Crystal  Symmetry  System  Method  Remark  Result
Mg2CdHgTe4  Cm  +0.75% biaxial strain in the (001) plane  mBJ  -  me* 0.20 m_0
TaTiO₄  Cmmm, #65  -  r2SCAN meta-GGA  -  ρ 7.207 g/cm^3; mean nearest-neighbour (NN) spacing 2.004 angstrom; lattice parameter along the a axis 6.625 angstrom; lattice parameter b 6.743 angstrom; c lattice constant 3.021 angstrom; Ti-site bond length averaged over the 6 nearest neighbours 2.014 angstrom
BaAu2O4  I41/a  -  PW91  -  me* 2.37 m_0
La2FeAlO6  Fm-3m  -  GGA-PBEsol  doubtful  largest atomic spin magnetic moment 3.752 Bohr magnetons
GeZnO₂  Pmc2₁, #26  -  GGA-PBEsol  -  mean atomic volume 15 Å3/atom
Hg₅Ca  F-43m, #216  -  PET-MAD-S 1.6 (machine-learned potential)  -  lowest q = 0 optical phonon frequency ν_opt (minus sign if imaginary) -40.31 cm^-1
Cd3HgZn2S6  P3m1  -  Stillinger-Weber (force field)  -  lowest q = 0 optical phonon frequency ν_opt (minus sign if imaginary) 38.18 cm^-1
Cu3Au-type SnPt₃  -  -  GGA-PBEsol  without LO-TO splitting  maximum zone-center phonon frequency (no LO-TO splitting) 176 cm^-1
Sn₂Fe₆Ti₃C  P-3m1, #164  -  PET-OMat-S (machine-learned potential)  -  C44 60.69 GPa
Ni₃Co₂Si₁₀  Immm, #71  -  GGA-PBEsol  -  ΔEf -0.5 eV atom⁻¹
NbMo  Cmmm  -  rev-vdW-DF2  -  DOS near EF (about ±0.2 eV) 0.668 states/eV per atom
Al₈Ga₂Fe₂Gd  Cmcm, #63  -  PBE+U  -  net magnetization 0.5 Bohr magnetons per atom
ordered In₀.₅Ga₀.₅As₀.₅Sb₀.₅  R3m, #160  (0001) plane strained biaxially by +3.6%  MACE-MPA-0 (machine-learned potential)  -  mean atomic volume 32 Å3/atom
ordered AlP₀.₅As₀.₅  P3m1, #156  at p = 1 GPa  DFT-LDA  -  theoretical VBM–CBM gap 1.5 eV
GaInNAs  Pmm2, #25  -  GGA-PBE  -  ΔEf 0.0 eV atom⁻¹
Sr2SnTiO6  Pmm2  -  HSEsol  -  theoretical direct gap Eg,dir 4.383 eV
ordered Ta₀.₇₅Nb₀.₂₅C  Pmm2, #25  uniaxial strain ∥ [001]: +1%  GGA-PBE  -  DOS near EF (about ±0.2 eV) 0.853 states/eV per atom; strain energy per atom 1.535 meV atom⁻¹; uniaxial stress σ (positive in tension) 4.298 GPa
Ni₅Co₃Si₃Ge  Pm, #6  -  GGA-PBE  doubtful: it includes the strain energy of another functional's geometry  ΔEf -0.4 eV atom⁻¹
TiWAl10  P312  -  MACE-MPA-0 (machine-learned potential)  -  polycrystalline shear modulus in the Voigt-Reuss-Hill approximation 67.39 GPa; Young's modulus (Voigt–Reuss–Hill average) 172.2 GPa; C11 208.1 GPa; C12 88.64 GPa; C13 79.13 GPa; C33 253.3 GPa
MnBiS2Cl  C2/m  +3% biaxial strain in the (001) plane, other dimensions held  BLYP+U  -  net magnetization 1.0 Bohr magnetons per atom
Hf₃CeSi₄  Pm, #6  uniaxial strain ∥ [100]: -1%  SevenNet-l3i5 (machine-learned potential)  -  mean atomic volume 18 Å3/atom
CoHf₂GeSi₃  Cmcm, #63  -  GGA-PBE  -  net magnetization 0.0 Bohr magnetons per atom
WTiO₄  Cmmm, #65  -  GGA-PBE  -  DOS near EF (about ±0.2 eV) 0.624 states/eV per atom
Zr3N2O3  Cmc21  +1% biaxial strain in the (100) plane  GGA-PBEsol  -  mean atomic volume 14 Å3/atom
YGaSc2In2N6  C2  at 2 GPa  GGA-PBE  -  theoretical VBM–CBM gap 1.7 eV
ordered Ga₀.₁₂₅Al₀.₈₇₅  P4/mmm, #123  -  GGA-PBE  doubtful  DOS near EF (about ±0.2 eV) 0.374 states/eV per atom
ordered Si₀.₃Ge₀.₇  R3m, #160  -  GFN1-xTB (tight binding)  -  mean atomic volume 24 Å3/atom
Zn₂CdTe₃  P6₃mc, #186  -  Stillinger-Weber (force field)  -  polycrystalline shear modulus in the Voigt-Reuss-Hill approximation 20.60 GPa; Young's modulus (Voigt–Reuss–Hill average) 54.31 GPa; C11 84.48 GPa; C12 38.21 GPa; C13 32.14 GPa; C33 75.57 GPa
CuW  P4/mmm, #123  (001) plane strained biaxially by -2%  GGA-PBEsol  -  DOS near EF (about ±0.2 eV) 0.670 states/eV per atom; mean magnitude of the group velocity on the Fermi surface 5.629 10⁵ m/s; average in-plane stress (tensile positive) -6.391 GPa
MgSnN₂ (magnesium tin nitride)  P3m1, #156  -  SevenNet-l3i5 (machine-learned potential)  without LO-TO splitting  maximum zone-center phonon frequency (no LO-TO splitting) 599 cm^-1
Sn₂LaKO₆  P4/mmm, #123  (110) plane strained biaxially by -1%  GGA-PBE  doubtful  harmonic average of the effective mass of holes over crystal directions 1.943 m_0
SnZr₃S₈  -  2D form  GGA-PBE  -  ΔEf -1.2 eV atom⁻¹